DFT results

Crystal & Space group & System & Method & Largest Rh–ligand distance in the first coordination shell [Å] & Lattice strain perpendicular to the (001) planes [%] \\
\hline
LuRhCo & Imma & +3% biaxial strain in the (001) plane & DFT-PBEsol & 2.972 & -2.860 \\
RhBi2 & P21/c & +1.5% biaxial strain in the (001) plane & DFT (r2SCAN) & 2.802 & -1.158 \\